| crystal | space group | case | method | result |
|---|---|---|---|---|
| tetragonal yttrium palladium silicide YPdSi$_3$ | No. 107 | - | r2SCAN meta-GGA | calculated density 5.39 g/cc; signed distance to the hull of all other phases (positive above) 106 meV per atom; E$_{coh}$ per atom 5.05 eV/atom; N(E$_F$) 0.30 per eV per atom |
| tetragonal intermetallic BaAl$_3$ | No. 141 | hydrogen at an interstitial site | r2SCAN meta-GGA | single-atom hydrogen binding energy in the host 0.56 eV; change in cell volume induced by one extra hydrogen atom -0.8 Å3; H-induced change in net cell magnetic moment (one atom added) 0.00 μB |
| tetragonal intermetallic MgZrAl$_2$ | No. 123 | - | r2SCAN meta-GGA | mean atomic volume 18.3 A^3/atom |
| cubic HfTe$_3$O$_8$ | No. 206 | - | PBE0 | calculated lowest direct bandgap 6.05 eV; calculated density 6.12 g/cc |